compound & space group & case & method & remark & result \\
\hline
hexagonal PtAu & P$\bar{6}$m2 & - & WC & - & DOS near E$_F$ (about ±0.2 eV) 0.514 states/eV per atom; average band velocity magnitude at E$_F$ 7.215 10⁵ m/s \\
rhombohedral BiInSe$_3$ & R3m & two-dimensional structure, 1 layer & PET-OMAD-S+D3(BJ) (machine-learned potential) & - & cleaving energy 0.66 J m⁻² \\
La3Sc & P63/mmc & - & PET-OMat-S (machine-learned potential) & without LO-TO splitting & highest optical phonon frequency at Γ 131 cm⁻¹ \\
tetragonal Ta$_2$Se & P4/nmm & - & r²SCAN+D3(BJ) & - & DOS near E$_F$ (about ±0.4 eV) 0.511 states/eV per atom \\